Simulation summary

Task: estimate the HSE06 hybrid DFT result for TaV₂Mo₅ (space group I4/mmm).
Answer: density of states within about 0.2 eV of the Fermi level 0.425 states/eV per atom

Q: What does HSE06 hybrid DFT give for Ag₃BiTe₄ (space group I4/mmm)?
A: The density of states within about 0.2 eV of the Fermi level is 0.491 states/eV per atom.

Task: estimate the SOGGA result for Li3Tl (space group Fm-3m) (at 1.5 GPa).
Answer: density of states within about 0.2 eV of the Fermi level 0.365 states/eV per atom and mean Fermi velocity 8.896 10⁵ m/s

Task: estimate the HSE06 hybrid DFT result for Y₃CdAl₃Ge₂ (space group P6̄2m).
Answer: density of states within about 0.2 eV of the Fermi level 0.272 states/eV per atom